Computed values

According to r2SCAN+rVV10, initially bare Al(110), after adsorbing 8.9 Br per nm² (0.90 nm² cell) (remark: a rebuilt layer, which a real surface needn't reach; from a provisional projection) has an avg. ICOHP (Al–Al back bonds, intact), before modification, surface Al binding 1 added Br of -2.19 eV and a final-state average ICOHP of the unbroken back bonds to Al of surface Al atoms having 1 added Br neighbors of -2.15 eV. At the r2SCAN+rVV10 level, initially clean AlN(10-10) with 1.1 adsorbed HF molecules per nm² (0.93 nm² cell) (remark: from a provisional projection) shows a ⟨ICOHP⟩ of intact N–Al back bonds, before modification, surface N sites taking up 1 added H of -6.81 eV and a mean ICOHP of remaining nitrogen–aluminum back bonds after the modification at surface N attached to 1 added H of -5.47 eV. At the r2SCAN+rVV10 level, initially clean RuAl(110) after adsorption of 4.0 O atoms per nm² (1.00 nm² cell) (remark: from a provisional projection; r2SCAN+rVV10's magnetism here may be an artefact; this coverage is unstable against its neighbours, or a lower structure was missed) shows a ⟨ICOHP⟩ of intact Ru–Al back bonds, before modification, surface Ru sites taking up 1 added O of -1.94 eV and a mean ICOHP of remaining ruthenium–aluminum back bonds after the modification at surface Ru attached to 1 added O of -1.77 eV. According to r2SCAN+rVV10, the originally bare (0001) face of alpha-Al2O3 after uptake of 7.3 HBr molecules per square nanometer (1.37 nm² cell) (remark: a rebuilt layer, which a real surface needn't reach; from a provisional projection) has a ⟨ICOHP⟩ of intact O–Al back bonds, before modification, surface O sites taking up 1 added H of -5.69 eV and a mean ICOHP of remaining oxygen–aluminum back bonds after the modification at surface O attached to 1 added H of -4.29 eV.